{"formula": "YbOBr", "sg": "P4/nmm", "case": "sheet, 1 layer", "xc": "r2SCAN+D3(BJ)", "electron work function [eV]": 7.1}
{"formula": "Mn₂Pd₄SbSn", "sg": "R3̄m", "case": "Cd substituting for Sb (Cd_Sb), 1 out of 4", "xc": "PET-OMat-S (machine-learned potential)", "substitution energy [eV]": 0.1}
{"formula": "Al₃CuNiPdY₃", "sg": "P3", "xc": "r2SCAN", "DOS within ~0.4 eV of EF [states/eV per atom]": 0.661}
{"formula": "Ti4RuPd", "sg": "P4/mmm", "xc": "r2SCAN", "DOS within ~0.2 eV of EF [states/eV per atom]": 0.651}
{"formula": "C₄MoNb₂Ti", "sg": "I4̄m2", "xc": "PBEsol", "remark": "without LO-TO splitting", "maximum zone-center phonon frequency (no LO-TO splitting) [cm^-1]": 629}
{"formula": "Cd₃Se₄Sn", "sg": "I4̄2m", "case": "(100) face, slab thickness = 12.5 Å", "xc": "r2SCAN", "VBM depth below vacuum [eV]": 5.5}
{"formula": "Al₂CuNi₂Ti", "sg": "Amm2", "case": "(010) face, slab thickness = 4.2 Å", "xc": "MACE-MPA-0 (machine-learned potential)", "γ_surf [J/m2]": 1.4}
{"formula": "ordered CuGa₀.₇₅Al₀.₂₅O₂", "sg": "P3̄m1", "xc": "HSE06", "ΔEf [eV/atom]": -1.6}
{"formula": "As₃BiPd₄", "sg": "Imm2", "case": "(100) face, slab thickness = 9.7 Å", "xc": "PBEsol", "DOS within ~0.2 eV of EF [states/eV per atom]": 0.350}
{"formula": "AuCa₂Pt", "sg": "P4/mmm", "xc": "MACE-MPA-0 (machine-learned potential)", "c44 [GPa]": 29.24, "Voigt-Reuss-Hill Poisson ratio ν_VRH": 0.309, "longitudinal wave velocity of the polycrystalline aggregate [km s⁻¹]": 3.197, "vt (polycrystal) [km s⁻¹]": 1.680, "Debye temperature (elastic) [K]": 197.8}
{"formula": "ordered PbS₀.₂₅Se₀.₇₅", "sg": "P2₁/m", "xc": "r2SCAN+rVV10", "ΔEf [eV/atom]": -0.7}
{"formula": "ordered Sn₀.₆Ge₀.₄", "sg": "Imm2", "xc": "PBEsol", "ΔEf [eV/atom]": 0.0}
{"formula": "ordered Mg₀.₄Zn₀.₆S₀.₈Se₀.₂", "sg": "Imm2", "case": "(100) face, slab thickness = 7.8 Å", "xc": "PBEsol", "γ_surf [J/m2]": 0.5}
{"formula": "ordered ZnS₀.₆₂₅Te₀.₃₇₅", "sg": "Cm", "xc": "r2SCAN", "a-axis length [Å]": 27.14, "length of lattice vector b [Å]": 4.008, "lattice parameter c [Å]": 6.922, "angle between the a and c axes of the conventional cell [deg]": 104.7}
{"formula": "ordered AlAs₀.₆Sb₀.₄", "sg": "Cm", "case": "(010) face, slab thickness = 6.2 Å", "xc": "HSE06", "avg. NN distance rNN [Å]": 2.485, "slab thickness between the outermost nuclei [Å]": 4.870, "shortest interatomic distance [Å]": 2.421}
{"formula": "Sc₅Sn₃", "sg": "P6₃/mcm", "case": "neutral vacancy on the Sc sublattice (V_Sc) (15-fold site), simulation box of 32 atoms", "xc": "r2SCAN", "avg. 1NN radial relaxation around the defect (+ outward, − inward) [Å]": 0.003, "maximum displacement of a host atom from its unrelaxed position [Å]": 0.129}